| Compound | Space group | Method | Remark | Formation energy per atom [eV atom⁻¹] |
|---|---|---|---|---|
| ordered In0.5Ga0.5S | P-3m1 | PBE+D3(BJ) | - | -0.6 |
| InAlO3 | R32 | DFT (PBEsol) | doubtful: it includes the strain energy of another functional's geometry | -2.3 |